First-principles data

Compound  Case  Theory  Remark  Result
amorphous Si2N2O with NH2, OH and NH surface densities of 1.7, 3.4 and 3.4 nm⁻², respectively  etch step (*NH)2(*O)SiF + HCl(g) → (*NH)(*O)SiClF + *NH2 (HCl breaking the Si-N back bond), at the Si initially coordinated to one F (1.59 Å), one O (1.64 Å) and two N (1.69, 1.71 Å), cleavage of its 1.71 Å bond, 1.18 nm² surface cell  transition-state theory on HSE06-D3(BJ)//r2SCAN+rVV10  r2SCAN+rVV10 missed its lab check on barriers; a higher saddle may lie on the way; its edge-sharing tetrahedra may be unusually reactive; one patch of a glass that a learned potential made; one site of one small amorphous model; the saddle covers only a later part of the step; the surface is metastable, as it has a lower form  log10 of the rate of crossing the barrier in s⁻¹ (from the gas at 1 Torr, per free site, 250 °C) -0.8; log10 of the rate of crossing the barrier in s⁻¹ (from the gas at 1 Torr, per free site, 600 °C) 0.2
clean AlN(11-20)  reaction GeH4(g) → GeH3* + H* (dissociative adsorption; GeH3 goes to the N atom and H to the Al atom) at two bonded surface atoms (bare Al and bare N), 1.07 nm² cell  transition-state theory on rev-vdW-DF2//r2SCAN+rVV10  r2SCAN+rVV10 missed its lab check on barriers  log10 of the rate of crossing the barrier in s⁻¹ (from the gas at 1 Torr, per free site, 1100 °C) 1.6; log10 of the rate of crossing the barrier in s⁻¹ (from the gas at 1 Torr, per free site, 1350 °C) 1.8; log10 of the rate of crossing the barrier in s⁻¹ (from the gas at 1 Torr, per free site, 1600 °C) 1.9; log10 of the rate constant of crossing the barrier in s⁻¹ (from the adsorbed state, 1100 °C) 9.4; log10 of the rate constant of crossing the barrier in s⁻¹ (from the adsorbed state, 1350 °C) 9.8; log10 of the rate constant of crossing the barrier in s⁻¹ (from the adsorbed state, 1600 °C) 10.0
anatase TiO2(001) surface hydroxylated with 4.7 singly coordinated (terminal) OH per nm²  reaction O-TiF3* + H2O → O-TiF2(OH)* + HF (co-reactant's ligand exchange; following O-H* + TiF4 → O-TiF3* + HF; the grafted Ti is bonded to one O and one OH of the surface), 1.28 nm² surface cell  transition-state theory on HSE06-D3(BJ)//r2SCAN+rVV10  r2SCAN+rVV10 missed its lab check on barriers; the products lie above the transition state  log10 of the rate of crossing the barrier in s⁻¹ (from the gas at 1 Torr, per free site, 100 °C) -1.2; log10 of the rate of crossing the barrier in s⁻¹ (from the gas at 1 Torr, per free site, 200 °C) -0.7; log10 of the rate of crossing the barrier in s⁻¹ (from the gas at 1 Torr, per free site, 300 °C) -0.3; log10 of the rate of crossing the barrier in s⁻¹ (from the gas at 1 Torr, per free site, 400 °C) 0.0; log10 of the rate constant of crossing the barrier in s⁻¹ (from the adsorbed state, 100 °C) 2.2; log10 of the rate constant of crossing the barrier in s⁻¹ (from the adsorbed state, 200 °C) 4.3
uncovered InP(110) surface  reaction H2S → SH* + H* (dissociative adsorption), 1.47 nm² surface cell  transition-state theory on HSE06-D3(BJ)//r2SCAN+rVV10  r2SCAN+rVV10 missed its lab check on barriers  log10 of the rate of crossing the barrier in s⁻¹ (from the gas at 1 Torr, per free site, 200 °C) 2.9; log10 of the rate of crossing the barrier in s⁻¹ (from the gas at 1 Torr, per free site, 300 °C) 2.8; log10 of the rate of crossing the barrier in s⁻¹ (from the gas at 1 Torr, per free site, 400 °C) 2.8; log10 of the rate constant of crossing the barrier in s⁻¹ (from the adsorbed state, 100 °C) 1.4; log10 of the rate constant of crossing the barrier in s⁻¹ (from the adsorbed state, 200 °C) 3.8; log10 of the rate constant of crossing the barrier in s⁻¹ (from the adsorbed state, 300 °C) 5.4
β-Si3N4(0001) at surface densities of 6.0 F nm⁻² and 6.0 NH nm⁻²  etch step (*N)2SiF2 + FNO(g) → (*N)SiF3 + *N(NO) (FNO breaking the Si-N back bond; once the site has reacted with 1 HF; the site also has a dative bond to *NH2), 1.50 nm² surface cell  transition-state theory on RPBE//r2SCAN+rVV10  r2SCAN+rVV10 missed its lab check on barriers; a lower path may exist  log10 of the rate of crossing the barrier in s⁻¹ (from the gas at 1 Torr, per free site, 25 °C) -21.0; log10 of the rate of crossing the barrier in s⁻¹ (from the gas at 1 Torr, per free site, 250 °C) -11.7; log10 of the rate of crossing the barrier in s⁻¹ (from the gas at 1 Torr, per free site, 600 °C) -6.5
clean InAs(001)-β2(2×4)  reaction SiH4(g) → SiH3* + H* (dissociative adsorption; SiH3 goes to the As atom and H to the In atom) at a threefold atom at the trench's edge and the dimer atom that it bears (bare In and bare As), 2.96 nm² cell  transition-state theory on RPBE//r2SCAN+rVV10  r2SCAN+rVV10 missed its lab check on barriers  log10 of the rate of crossing the barrier in s⁻¹ (from the gas at 1 Torr, per free site, 400 °C) -6.8; log10 of the rate of crossing the barrier in s⁻¹ (from the gas at 1 Torr, per free site, 550 °C) -4.9; log10 of the rate of crossing the barrier in s⁻¹ (from the gas at 1 Torr, per free site, 700 °C) -3.6
hydroxylated α-cristobalite SiO2(101) (4.9 OH/nm², single silanols)  etch step (*NH)SiF(CH3)2 + HF(g) → *NH2 + SiF2(CH3)2(g) (HF breaking the last Si-N back bond), 1.63 nm² surface cell  transition-state theory on HSE06-D3(BJ)//r2SCAN+rVV10 with a ωB97M-V cluster correction  r2SCAN+rVV10 missed its lab check on barriers  log10 of the rate of crossing the barrier in s⁻¹ (from the gas at 1 Torr, per free site, 25 °C) -2.3; log10 of the rate of crossing the barrier in s⁻¹ (from the gas at 1 Torr, per free site, 250 °C) -0.1; log10 of the rate of crossing the barrier in s⁻¹ (from the gas at 1 Torr, per free site, 600 °C) 1.1; log10 of the rate constant of crossing the barrier in s⁻¹ (from the adsorbed state, 25 °C) 2.6; log10 of the rate constant of crossing the barrier in s⁻¹ (from the adsorbed state, 250 °C) 6.7; log10 of the rate constant of crossing the barrier in s⁻¹ (from the adsorbed state, 600 °C) 8.8
Si(100)-(2×1):I with one I per dimer atom  etch step (*Si)2(*SiI)SiI + HF(g) → (*Si)2(*SiI)SiF + HI(g) (HF replacing I), 1.18 nm² surface cell  transition-state theory on HSE06-D3(BJ)//r2SCAN+rVV10 with a CCSD(T) cluster correction  r2SCAN+rVV10 missed its lab check on barriers; includes the strain of a crowded layer  log10 of the rate of crossing the barrier in s⁻¹ (from the gas at 1 Torr, per free site, 25 °C) -18.5; log10 of the rate of crossing the barrier in s⁻¹ (from the gas at 1 Torr, per free site, 250 °C) -9.4; log10 of the rate of crossing the barrier in s⁻¹ (from the gas at 1 Torr, per free site, 600 °C) -4.4; log10 of the rate constant of crossing the barrier in s⁻¹ (from the adsorbed state, 25 °C) -12.5; log10 of the rate constant of crossing the barrier in s⁻¹ (from the adsorbed state, 250 °C) -2.3
fluorinated α-Al2O3 (0001) surface with an F coverage of 15.3 nm⁻²  ligand transfer F* + SiH2Cl2 → Cl* + SiH2FCl, which hands Cl to a top Al atom (originally bonded to 3 O and 3 F), 1.37 nm² surface cell  transition-state theory on RPBE//r2SCAN+rVV10  r2SCAN+rVV10 missed its lab check on barriers; a surface atom is also pulled from its site  log10 of the rate of crossing the barrier in s⁻¹ (from the gas at 1 Torr, per free site, 150 °C) -41.6; log10 of the rate of crossing the barrier in s⁻¹ (from the gas at 1 Torr, per free site, 250 °C) -33.3; log10 of the rate of crossing the barrier in s⁻¹ (from the gas at 1 Torr, per free site, 350 °C) -27.7
Ge(100)-(2×1), with one H on each dimer atom  etch step (*Ge)2(*GeH)Ge(OH) + HF(g) → (*Ge)(*GeH)GeF(OH) + *GeH (HF breaking the Ge-Ge back bond), 1.28 nm² cell  transition-state theory on rev-vdW-DF2//r2SCAN+rVV10  r2SCAN+rVV10 missed its lab check on barriers  log10 of the rate of crossing the barrier in s⁻¹ (from the gas at 1 Torr, per free site, 25 °C) -14.9; log10 of the rate of crossing the barrier in s⁻¹ (from the gas at 1 Torr, per free site, 250 °C) -7.5; log10 of the rate of crossing the barrier in s⁻¹ (from the gas at 1 Torr, per free site, 600 °C) -3.5; log10 of the rate constant of crossing the barrier in s⁻¹ (from the adsorbed state, 25 °C) -14.8; log10 of the rate constant of crossing the barrier in s⁻¹ (from the adsorbed state, 250 °C) -3.2; log10 of the rate constant of crossing the barrier in s⁻¹ (from the adsorbed state, 600 °C) 3.1
bixbyite In2O3(111) ALD starting surface with 3.4 bridging hydroxyls (OH) per nm²  reaction O-Sn(OMe)3* + H2O → O-Sn(OH)(OMe)2* + MeOH (co-reactant's ligand exchange; following O-H* + Sn(OMe)4 → O-Sn(OMe)3* + MeOH; the grafted Sn is bonded to two O of the surface), 1.78 nm² surface cell  transition-state theory on RPBE//r2SCAN+rVV10  r2SCAN+rVV10 missed its lab check on barriers; the barrier may be largely the molecule's release from another site  log10 of the rate of crossing the barrier in s⁻¹ (from the gas at 1 Torr, per free site, 300 °C) 0.3; log10 of the rate of crossing the barrier in s⁻¹ (from the gas at 1 Torr, per free site, 400 °C) 0.5; log10 of the rate constant of crossing the barrier in s⁻¹ (from the adsorbed state, 100 °C) 2.7; log10 of the rate constant of crossing the barrier in s⁻¹ (from the adsorbed state, 200 °C) 4.7; log10 of the rate constant of crossing the barrier in s⁻¹ (from the adsorbed state, 300 °C) 6.0; log10 of the rate constant of crossing the barrier in s⁻¹ (from the adsorbed state, 400 °C) 6.9
pristine Al(111) surface  reaction NH3 → NH2* + H* (dissociative adsorption), 1.10 nm² surface cell  transition-state theory on RPBE//r2SCAN+rVV10  r2SCAN+rVV10 missed its lab check on barriers  log10 of the rate of crossing the barrier in s⁻¹ (from the gas at 1 Torr, per free site, 100 °C) -9.0; log10 of the rate of crossing the barrier in s⁻¹ (from the gas at 1 Torr, per free site, 200 °C) -6.5; log10 of the rate of crossing the barrier in s⁻¹ (from the gas at 1 Torr, per free site, 300 °C) -4.8; log10 of the rate of crossing the barrier in s⁻¹ (from the gas at 1 Torr, per free site, 400 °C) -3.6; log10 of the rate constant of crossing the barrier in s⁻¹ (from the adsorbed state, 100 °C) -2.8; log10 of the rate constant of crossing the barrier in s⁻¹ (from the adsorbed state, 200 °C) 0.4
dimerized Si0.5Ge0.5(100)-(2×1) with all dimer atoms singly capped by chlorine  etch step H(g) → H (on the site's neighbour Si), with the surface's Si-Si parted (the first reaction of H• near the Ge-Si back bond of (*Ge)(*Si)(*SiCl)GeCl), near the site: one Si that starts bonded to Si at 2.35, Si at 2.37, Si at 2.38 and Ge at 2.41 Å, 1.22 nm² cell  transition-state theory on rev-vdW-DF2//r2SCAN+rVV10  r2SCAN+rVV10 missed its lab check on barriers; another bond may react more easily; one random arrangement of the alloy; semilocal DFT tends to lower or remove radicals' barriers; the saddle may be that of another motion  log10 of the rate of crossing the barrier in s⁻¹ (from the gas at 1 Torr, per free site, 25 °C) 5.6; log10 of the rate of crossing the barrier in s⁻¹ (from the gas at 1 Torr, per free site, 250 °C) 5.5; log10 of the rate of crossing the barrier in s⁻¹ (from the gas at 1 Torr, per free site, 600 °C) 5.4
bare monoclinic WO3(001)  etch step CH2F2(g) → CH2F (on 1 O) + F (on 1 W) (CH2F2 breaking its C-F bond), 1.08 nm² cell  transition-state theory on ωB97M-V//r2SCAN+rVV10  not checked against measurements  log10 of the rate of crossing the barrier in s⁻¹ (from the gas at 1 Torr, per free site, 25 °C) -16.4; log10 of the rate of crossing the barrier in s⁻¹ (from the gas at 1 Torr, per free site, 250 °C) -9.0; log10 of the rate of crossing the barrier in s⁻¹ (from the gas at 1 Torr, per free site, 600 °C) -4.9; log10 of the rate constant of crossing the barrier in s⁻¹ (from the adsorbed state, 25 °C) -14.6; log10 of the rate constant of crossing the barrier in s⁻¹ (from the adsorbed state, 250 °C) -3.3; log10 of the rate constant of crossing the barrier in s⁻¹ (from the adsorbed state, 600 °C) 2.7
Ge(001)-(2×1) with all other surface sites capped by H  reaction SiH3Cl(g) → SiH2Cl* + H* (dissociative adsorption; SiH2Cl goes to the Ge atom and H to the Sn atom) at the two atoms of one dimer (bare Ge and bare Sn), 2.56 nm² surface cell  transition-state theory on r2SCAN+rVV10  this method missed its lab check on barriers  log10 of the rate of crossing the barrier in s⁻¹ (from the gas at 1 Torr, per free site, 300 °C) -1.7; log10 of the rate of crossing the barrier in s⁻¹ (from the gas at 1 Torr, per free site, 400 °C) -1.2; log10 of the rate of crossing the barrier in s⁻¹ (from the gas at 1 Torr, per free site, 500 °C) -0.8; log10 of the rate constant of crossing the barrier in s⁻¹ (from the adsorbed state, 300 °C) 5.0; log10 of the rate constant of crossing the barrier in s⁻¹ (from the adsorbed state, 400 °C) 6.0; log10 of the rate constant of crossing the barrier in s⁻¹ (from the adsorbed state, 500 °C) 6.7
clean GaAs(001)-β2(2×4)  reaction Sb(CH3)3(g) → Sb(CH3)2* + CH3* (dissociative adsorption) at the two atoms of one dimer (bare As and bare As), the dimer is a top one, 2.55 nm² cell  transition-state theory on rev-vdW-DF2//r2SCAN+rVV10  r2SCAN+rVV10 missed its lab check on barriers; a higher saddle may lie on the way  log10 of the rate of crossing the barrier in s⁻¹ (from the gas at 1 Torr, per free site, 400 °C) -12.3; log10 of the rate of crossing the barrier in s⁻¹ (from the gas at 1 Torr, per free site, 550 °C) -9.8; log10 of the rate of crossing the barrier in s⁻¹ (from the gas at 1 Torr, per free site, 700 °C) -8.0